First-principles data

Formula  Symmetry  Theory  Result
Li2Ni4As3P  No. 38  PBEsol  density 5.830 g/cm³; mean distance to the nearest neighbour 2.372 Å; lattice constant a 5.557 Å; lattice constant b 5.366 Å; lattice constant c 9.637 Å; mean distance from P to its 5 nearest neighbours 2.220 Å
HgCN2  No. 166  HSE06  density 7.031 g/cm³; mean distance to the nearest neighbour 1.530 Å; lattice constant a 3.684 Å; lattice constant c 14.51 Å; mean distance from the Hg site to its 6 nearest neighbours 2.437 Å
Ti3Li  P4/mmm  r2SCAN  density 3.422 g/cm³; mean distance to the nearest neighbour 2.793 Å; lattice constant a 2.793 Å; lattice constant c 9.366 Å; mean distance from the Li site to its 12 nearest neighbours 3.129 Å
cesium magnesium cadmium phosphide (CsMg2Cd2P3)  No. 166  HSE06  density 4.054 g/cm³; mean distance to the nearest neighbour 2.691 Å; lattice constant a 4.341 Å; lattice constant c 37.60 Å; mean distance from the Cs site to its 12 nearest neighbours 3.834 Å